Simulation summary

Within r2SCAN meta-GGA, fluorine replacing oxygen adjacent to indium replacing hafnium in baddeleyite-type hafnium dioxide (lowest-energy structure taken separately for each charge) (remark: not checked against measurements) is found to have a relaxation volume for q = -2, E_F at the VBM of 9.4 Å^3, a ΔV_rel (q = -2, E_F = E_C) of 7.7 Å^3, a dΔE_f/dε for (001) in-plane biaxial strain (positive in tension), q = -2, ε_F = 0 at the VBM of -23 meV/% and a ∂E_form/∂ε for [100] uniaxial loading with free lateral relaxation, tensile strain positive, charge -2, Fermi energy at the VBM of -53 meV/%. Sr on Hf's site next to Ti on Hf's site in HfZrO4 [Pc] (an ordered alloy, in its lowest form at each charge) was studied in HSE06 hybrid DFT (remark: the pair may not be bound; not checked against measurements), where its relaxation volume for q = -3, E_F at the VBM equals 15.6 Å^3 and its ΔV_rel (q = -3, E_F = E_C) equals 10.4 Å^3. A silicon vacancy adjacent to the hydrogen interstitial in 4H-carborundum (lowest-energy structure taken separately for each charge) was studied in r2SCAN meta-GGA (remark: the spin is unsure; not checked against measurements), where its relaxation volume for q = -1, E_F at the VBM equals 3.0 Å^3, its ΔV_rel (q = -1, E_F = E_C) equals 2.6 Å^3, its dΔE_f/dε for (001) in-plane biaxial strain (positive in tension), q = -1, ε_F = 0 at the VBM equals -17 meV/% and its ∂E_form/∂ε for [100] uniaxial loading with free lateral relaxation, tensile strain positive, charge -1, Fermi energy at the VBM equals -7 meV/%. Silicon replacing zirconium adjacent to strontium replacing zirconium in monoclinic zirconium oxide [P21/c] (lowest-energy structure taken separately for each charge) was studied in DD-r2SCAN (remark: not checked against measurements), where its relaxation volume for q = -2, E_F at the VBM equals 23.2 Å^3, its ΔV_rel (q = -2, E_F = E_C) equals 22.5 Å^3, its dΔE_f/dε for (001) in-plane biaxial strain (positive in tension), q = -2, ε_F = 0 at the VBM equals -133 meV/% and its ∂E_form/∂ε for [100] uniaxial loading with free lateral relaxation, tensile strain positive, charge -2, Fermi energy at the VBM equals -171 meV/%. Within r2SCAN meta-GGA, cadmium replacing gallium adjacent to a nitrogen vacancy in alpha-gallium(III) nitride (lowest-energy structure taken separately for each charge) (remark: not checked against measurements) is found to have a relaxation volume for q = +2, E_F at the VBM of 14.9 Å^3, a ΔV_rel (q = +2, E_F = E_C) of 26.3 Å^3, a dΔE_f/dε for (001) in-plane biaxial strain (positive in tension), q = +2, ε_F = 0 at the VBM of -325 meV/%, a rate of change of the formation energy with uniaxial-stress tensile strain along [100], q = +2, Fermi energy at the valence band edge, lowest value over orientations of -142 meV/% and a max ∂E_form/∂ε for [100] uniaxial stress, tension positive, maximum taken over orientations, charge state q = +2, ε_F = VBM of -93 meV/%. Calcium replacing gallium adjacent to the lithium interstitial in β-gallia (lowest-energy structure taken separately for each charge) was studied in r2SCAN meta-GGA (remark: not checked against measurements), where its V_rel (q = 0) equals 18.6 Å^3, its slope of the defect formation energy versus biaxial strain in the (001) plane (tensile positive) for charge state 0 equals -390 meV/% and its strain derivative of the defect formation energy under uniaxial tension along [100], charge state 0 equals -154 meV/%. Within r2SCAN meta-GGA, interstitial C in NiSi [Pnma] (most stable site, C next to 3 Si and 3 Ni) (remark: rough, from a coarse k-mesh) is found to have a trace of the relaxation volume tensor of 8.7 Å^3. One B atom captured by the Si monovacancy in cobalt disilicide [Fm-3m] (boron with 4 Co and 3 Si in its coordination shell) was studied in r2SCAN meta-GGA (remark: rough, from a coarse k-mesh), where its trace of the relaxation volume tensor equals -6.0 Å^3. Within DD-r2SCAN, magnesium replacing silicon adjacent to sulfur replacing oxygen in α-quartz silicon dioxide (lowest-energy structure taken separately for each charge) (remark: not checked against measurements) is found to have a relaxation volume for q = -1, E_F at the VBM of 28.0 Å^3 and a ΔV_rel (q = -1, E_F = E_C) of 7.3 Å^3. Within r2SCAN meta-GGA, C_i migration in intermetallic Ru2Al3 [I4/mmm] (at the highest-energy saddle point for 3D diffusion, C coordinated by 1 Ru and 3 Al) (remark: rough, from a coarse k-mesh) is found to have a trace of the relaxation volume tensor of 10.8 Å^3. Magnesium replacing aluminum adjacent to silicon replacing aluminum in alpha-aluminium oxide (lowest-energy structure taken separately for each charge) was studied in HSEsol (remark: not checked against measurements), where its V_rel (q = 0) equals 0.8 Å^3, its slope of the defect formation energy versus biaxial strain in the (001) plane (tensile positive) for charge state 0 equals -20 meV/% and its strain derivative of the defect formation energy under uniaxial tension along [100], charge state 0 equals -7 meV/%. Hafnium replacing silicon adjacent to hafnium replacing silicon in beta-trisilicon tetranitride [P63/m] (lowest-energy structure taken separately for each charge) was studied in DD-r2SCAN (remark: not checked against measurements), where its relaxation volume for q = -2, E_F at the VBM equals 24.1 Å^3, its ΔV_rel (q = -2, E_F = E_C) equals 19.6 Å^3, its dΔE_f/dε for (001) in-plane biaxial strain (positive in tension), q = -2, ε_F = 0 at the VBM equals -483 meV/%, its rate of change of the formation energy with uniaxial-stress tensile strain along [100], q = -2, Fermi energy at the valence band edge, lowest value over orientations equals -204 meV/% and its max ∂E_form/∂ε for [100] uniaxial stress, tension positive, maximum taken over orientations, charge state q = -2, ε_F = VBM equals -43 meV/%.